First-principles data

DFT-PBEsol run on wurtz-kesterite Ag2ZnSiS4, under 6 GPa pressure finished: electron effective mass = 0.21 m_e
N12 run on Br1 C1 N1 (No. 107) finished: electron effective mass = 0.87 m_e
DFT-HSE06 run on Hf3 Ir2 Mn3 Ru4 (No. 123) finished: calculated energy band gap = 0.0 eV
DFT-HSE06 run on Mn2 Nb1 W1 (No. 225) (remark: doubtful: it includes the strain energy of another functional's geometry) finished: heat of formation = 0.7 eV per atom
DFT-r2SCAN run on C1 V2 (No. 164), [0001] axis strained uniaxially by +2.4% finished: mean transverse strain ε_trans = -0.391 %
B3PW91 run on Ag1 Bi2 Cu1 O4 (No. 187), at the lattice parameters of Y2CuAgO4 finished: calculated lowest direct bandgap = 3.003 eV
DFT-PBEsol run on Al8 Ir3 Pt2 Rh3 (No. 42), 71% unlike-species pairs, Fmm2 ordering finished: electronic DOS in a window of about ±0.4 eV centered on the Fermi energy = 0.268 states/eV per atom, energy relative to the Fmm2 ordering with 57% unlike pairs = -4.628 meV/atom
DFT-r2SCAN run on CuInSn2O6 (R3), -1.5% uniaxial strain along [0001] finished: length of lattice vector a = 5.422 Å, c lattice constant = 14.51 Å, crystal density = 6.900 g/cm³, avg. NN distance r_NN = 2.047 Å, shortest Sn nearest-neighbour distance = 2.033 Å, largest Sn–ligand distance in the first coordination shell = 2.135 Å